ordered BaSe0.25S0.75 (Cmmm), mobile holes (h⁺) by r2SCAN + spin-orbit coupling => thermoelectric power at 300 K and a carrier density of 1e+18 cm⁻³ 566 μV K⁻¹, thermoelectric power at 300 K and a carrier density of 1e+19 cm⁻³ 372 μV K⁻¹, thermoelectric power at 300 K and a carrier density of 1e+20 cm⁻³ 200 μV K⁻¹, thermoelectric power at 300 K and a carrier density of 1e+21 cm⁻³ 98 μV K⁻¹
YBi2O4Br (P4/mmm) by r²SCAN => 1D u_rms(Y) at 298 K 0.077 Å, 1D u_rms(Bi) at 298 K 0.075 Å, 1D u_rms(O) at 298 K 0.085 Å, 1D u_rms(Br) at 298 K 0.121 Å
Bi5CuS8 (C2), at 300 K by r²SCAN => intragrain lattice thermal conductivity along a for a grain size of 100 nm 0.86 W/(m K), b-axis κ_ph within one 100 nm crystallite 1.5 W/(m K), lattice thermal conductivity along the c axis within a single 100 nm grain 0.65 W/(m K)
HfTeO5 (C2/c) by r²SCAN => ε(0) 15.5